| formula | space group | system | theory | remark | result |
|---|---|---|---|---|---|
| AgZnNbO4 | I-4 | constrained to the AgZnVO4 lattice | HSE | - | theoretical E_gap 3.63 eV |
| antifluorite dilithium selenide | - | - | GGA-PBEsol | - | isotropic Poisson ratio (VRH) 0.195; polycrystalline longitudinal sound velocity 4.924 km/s; polycrystalline shear wave velocity 3.031 km/s; Debye temperature from elastic constants 383.4 K |
| Fe7Al | Fm-3m | - | r²SCAN | - | density ρ 7.143 g/cm3; mean NN distance 2.580 angstrom; a 7.297 angstrom; avg. NN distance at the Fe site (12 neighbors) 2.580 angstrom |
| FeRh2Al | P4/mmm | constrained to the FeRh2In lattice | GGA-PBEsol | - | mean NN distance 2.666 angstrom; avg. NN distance at the Al site (14 neighbors) 2.842 angstrom |
| KAlSe2 | I-42d | at 4 GPa | HSE | - | dilatation ΔV/V -12.41 % |
| polar orthorhombic zirconium(IV) oxide | - | biaxially strained by -3% in the (010) plane | GGA-PBEsol | - | conduction-band effective mass 1.53 m0 |
| Rb2FeSe2O6 | R-3m | - | r²SCAN | doubtful | m_h* (harmonic average over directions) 8.313 m0 |
| CsBiTe2 | R3m | - | HSE | - | conduction-band effective mass 0.16 m0 |